glassy SiO₂ of low density, reaction Si-O + H2 → Si-H + H-O of one molecule with one Si-O bond, at one 1.63 Å bond picked for a low transition state, with the attacked Si bonded to 4 O, and the leaving O to 2 Si at an angle of 125° to the bond by r2SCAN+rVV10 (remark: this method missed its lab check on reaction energies; the glass is a bond-switching model) => free energy of reaction (each gas at 1 bar, 25 °C) 1.47 eV, free energy of reaction (each gas at 1 bar, 400 °C) 1.94 eV, free energy of reaction (each gas at 1 bar, 900 °C) 2.57 eV
HI(ads) → H(ads) + I(ads) on Mo(110) at 6.2 nm⁻² Br precoverage, 1.12 nm² cell by RPBE//rev-vdW-DF2 (remark: the saddle is mainly another motion than the bond's breaking) => reverse activation barrier from the separately adsorbed products 2.22 eV
antipolar orthorhombic (Pbca) ZrO2 with Ca on 6.25% of the cation sites and compensating vacancies on 3.12% of the O sites, clamped to the polar phase's (001) plane at -2% biaxial strain, in its own lowest orientation, one quasi-random Zr30Ca2O62 cell by HSE06 on r2SCAN+rVV10 geometries (remark: not checked against measurements; the monoclinic phase is strongly distorted) => energy relative to the monoclinic film -13.6 meV per formula unit
monoclinic ZrO2 (space group P21/c), F on O's site next to La on Zr's site, charge +1, spin 1/2, on the O site with 3 Zr at a mean 2.09 Å, about C1 symmetry, nucleus: Zr with 7 O at 2.02 to 2.37 Å, 2.12 Å from the atom with the most spin by DD-PBE0 on HSE06 geometries (remark: a lower, rearranged state exists; the isotropic part is numerically unsure by about 3 MHz; the isotropic part lacks core polarization) => isotropic ⁹¹Zr hyperfine coupling a 14.1 MHz
amorphous In-Ga oxide (In:Ga = 1:5), O atom (bonded to 3 Ga; 2.79 Å from the defect) at an O vacancy holding two H (charge +2; as one H on metal and a hydroxyl; the missing O was bonded to 3 Ga; nearest metals Ga at 1.8 Å, Ga at 2.1 Å, Ga at 2.1 Å, Ga at 3.1 Å and Ga at 3.6 Å) by LAK on r2SCAN geometries (remark: such values missed their lab check; a learned potential made the glass) => quadrupole coupling C_Q of ¹⁷O 3.97 MHz
a-In–Ga–Zn–O with cation ratio In:Ga:Zn = 1:1:2, O atom (bonded to 1 In and 2 Zn; 3.01 Å from the defect) at interstitial H (charge -1; as H on metal; nearest metals Zn at 1.6 Å, Ga at 1.7 Å, Ga at 3.5 Å, In at 3.5 Å and In at 3.6 Å) by r2SCAN meta-GGA (remark: not checked against measurements; a learned potential made the glass; usually not the lowest form at this charge; without the cell's charged background, about 0.2 eV higher per unit of positive charge; with the core hole its sign may differ) => initial-state O 1s binding-energy shift (relative to its element's mean in the defect-free film) -0.76 eV, initial-state O 1s binding-energy shift (relative to the same atom without the defect) -0.16 eV
amorphous Ga-Zn oxide (Ga:Zn = 2:1), Zn atom (bonded to 5 O; to 4 O without the defect; 2.36 Å from the defect) at interstitial H (charge +1; as a hydroxyl; nearest metals Zn at 2.4 Å, Ga at 2.4 Å, Ga at 2.5 Å, Zn at 2.6 Å and Ga at 2.7 Å) by r2SCAN meta-GGA (remark: such values missed their lab check; a learned potential made the glass) => quadrupole coupling C_Q of ⁶⁷Zn -14.5 MHz, field-gradient asymmetry η 0.58
a-In–Ga–Zn–O with cation ratio In:Ga:Zn = 1:3:6, Zn atom (bonded to 4 O; 2.19 Å from the defect) at an O vacancy (charge +2; the missing O was bonded to 1 In and 3 Zn; nearest metals Zn at 2.2 Å, Zn at 2.2 Å, Zn at 2.3 Å, In at 2.4 Å and Zn at 3.0 Å) by LAK on r2SCAN geometries (remark: such values missed their lab check; a learned potential made the glass; includes a lasting rearrangement of the glass) => quadrupole coupling C_Q of ⁶⁷Zn 21.0 MHz
hydroxylated monoclinic HfO2(-111), with 2.3 terminal OH and 2.3 bridging OH per nm², Ta atom (bonded to 5 F, and to 2 O of the surface) of intact adsorbed TaF5, coverage 0.76 per nm² by r2SCAN ΔSCF on r2SCAN+rVV10 geometries (remark: not checked against measurements; partly dissociated, with a bond stretched by over 18%; a bond of the surface opens; less sure for a transition metal in a compound) => core-level Ta 4f7/2 binding-energy shift (relative to Ta bonded to 5 F in gaseous TaF5) -3.17 eV, initial-state part of the Ta 4f7/2 shift (relative to Ta bonded to 5 F in gaseous TaF5) -1.13 eV, final-state (screening) part of the Ta 4f7/2 shift (relative to Ta bonded to 5 F in gaseous TaF5) -2.04 eV
amorphous In-Ga-Zn oxide (In:Ga:Zn = 2:3:1), O atom (neighbours Ga at 1.84 Å (which has 5 O), Zn at 1.97 Å (4 O), In at 2.06 Å (5 O)), defect-free, quenched sample 8, 1 eV broadening, energy scale calibrated to ZnO's measured peak by r2SCAN with a full core hole (remark: not checked against measurements; a learned potential made the glass) => peak cross-section of the O K-edge absorption (1st of 3 peaks) 1.06 Mb, peak cross-section of the O K-edge absorption (2nd of 3 peaks) 0.40 Mb, peak cross-section of the O K-edge absorption (3rd of 3 peaks) 0.44 Mb
gaseous GeMe3(NEtMe), name: (ethylmethylamino)trimethylgermane by G0W0@ωB97X-D3(BJ)//ωB97X-D3(BJ) => binding energy of occupied level 7 (counted from the highest, with levels of like energy grouped) 14.0 eV, binding energy of occupied level 8 (counted from the highest, with levels of like energy grouped) 14.3 eV, binding energy of occupied level 9 (counted from the highest, with levels of like energy grouped) 14.7 eV, binding energy of occupied level 10 (counted from the highest, with levels of like energy grouped) 15.3 eV, binding energy of occupied level 11 (counted from the highest, with levels of like energy grouped) 15.5 eV, binding energy of occupied level 12 (counted from the highest, with levels of like energy grouped) 16.7 eV
rutile (TiO₂), Au_Ti, charge -3, atom: O with 2 Ti at 1.86 Å and 1 Au at 2.09 Å, 2.1 Å from the defect by r2SCAN meta-GGA => Bader charge of O (ground state) -1.06 e, change in the Bader charge of O (from the perfect crystal) 0.11 e
the gas-phase dissociative ionization e⁻ + BMe2(dmp) → BMe2⁺ + dmp + 2 e⁻, dmp: 3-dimethylaminopropyl by B2GP-PLYP-D3(BJ)//ωB97X-D3(BJ) (remark: not checked against measurements) => thermochemical threshold energy at 0 K 10.81 eV
the gas-phase protolysis Co(EtCp)2 + N2H4 → Co(NH2NH)(EtCp) + EtCpH, EtCpH: 1-ethylcyclopentadiene by transition-state theory with Eckart tunneling on r2SCAN-D4//ωB97X-D3(BJ) (remark: the same calculation in ωB97M-V missed its lab check on rates) => log10 of the rate constant in cm³ molecule⁻¹ s⁻¹ (100 °C, high-pressure limit) -28.2, log10 of the rate constant in cm³ molecule⁻¹ s⁻¹ (200 °C, high-pressure limit) -25.3, log10 of the rate constant in cm³ molecule⁻¹ s⁻¹ (300 °C, high-pressure limit) -23.5, log10 of the rate constant in cm³ molecule⁻¹ s⁻¹ (400 °C, high-pressure limit) -22.1
monoclinic-phase HfO₂(010) between two Mo(110) electrodes, O atom (bonded to 2 Hf at 2.08 to 2.10 Å and 2 Mo at 2.15 to 2.23 Å; 2.9 Å from the defect's centre; 1.8 Å into the monoclinic HfO2(010) from the electrode's outer plane) at N on O's site (1.4 Å outside the electrode's outer plane) in a stack by LAK ΔSCF on r2SCAN geometries (remark: atoms' shifts narrowly missed their lab check; one small model of the interface; the shift's zero is unsure by a few tenths of an eV) => core-level O 1s binding-energy shift (relative to the mean line 3 to 5.5 Å from the metal in the monoclinic HfO2(010) without the defect) -0.34 eV
bare GaN(10-10), reaction N2H4 → NHNH2* + H* (dissociative adsorption), 0.99 nm² cell by rev-vdW-DF2//r2SCAN+rVV10 (remark: not checked against measurements) => adsorption energy before reaction (negative if bound) -1.97 eV, reaction energy (from the separated reactants to the product) -2.38 eV, reaction energy (from the separated reactants to the product, at the best site found) -2.84 eV